We ran r2SCAN+rVV10 on the reaction O-H* + O-GaCl2* → (O)2GaCl* + HCl (later ligand exchange; following O-H* + GaCl3 → O-GaCl2* + HCl; the grafted Ga is bonded to one O and one OH of the surface) on amorphous SiO2 with a surface OH density of 4.1 nm⁻² (1.45 nm² cell) (remark: this method missed its lab check on barriers; one patch of a glass that a learned potential made; other bonds change too) and found that its backward activation energy from the adsorbed product complex is 0.36 eV and its effective barrier with desorption included (largest climb from any state to a later one along the reaction path) is 1.92 eV.